PBE+U gives MnGe2Cr2O6 (space group Pnnm) an enthalpy of formation of -1.77 eV per atom.